First-principles data

1. FNOSr3 (Pnma): a calculation of effective masses (r2SCAN on HSE06's structure, without spin-orbit coupling) avg. m_h* 7.82 m0, smallest principal effective mass of holes 2.85 m0, m*_DOS,h 15.30 m0, VB1–VB2 splitting at the VBM 0.00 eV, smallest energy separation to the next band among states near the valence band maximum 0.00 eV, abs(E_v↑ − E_v↓) 0.00 eV
2. K2CaSnSe4 (I-42m): r2SCAN+rVV10 modulus of rigidity 10 GPa, Young's modulus (Y) 25 GPa
3. Ca4Ga6O14 (Fmm2), (131) slab: r2SCAN surface energy σ 1.11 J m-2
4. Hf3TaNi4AlSn3 (P-42m): r2SCAN magnetic moment 0.00 μ_B/atom
5. F6IrRu (R-3): r2SCAN mass density 6.94 g cm⁻³, energy relative to competing phases 20 meV/atom, cohesion energy 4.03 eV atom⁻¹
6. Y3AsS3 (Pm-3m): HSE06 theoretical minimum direct band gap 1.08 eV, theoretical E_g (with SOC) 1.01 eV
7. FeH14Si15 (P3), Mn_Fe defect: r2SCAN+rVV10, against HSE06's band edges (remark: relaxed again to a c axis 6% shorter than its try's) energy of the defect's acceptor level (E_VBM = 0) 0.57 eV, distance of the deepest charge transition level from the closer band edge 0.57 eV, acceptor-related photoluminescence band maximum ħω_max 1.20 eV, classical capture barrier 1.19 eV
8. hexagonal niobium diboride, O_i defect: r2SCAN net cell magnetic moment change ΔM for one added O atom 0.00 Bohr magnetons
9. K7NaSn8O12 (R3), (11-20) surface: r2SCAN surface energy σ 0.53 J m-2
10. GaO3Ti4 (P-3m1): r2SCAN theoretical band gap 0.00 eV
11. BaCaMg2Nb2N6 (Pmmn): r2SCAN magnetic moment 0.00 μ_B/atom
12. KNbTe2 (P-6m2): HSE06 theoretical minimum direct band gap 1.08 eV, theoretical E_g (with SOC) 0.92 eV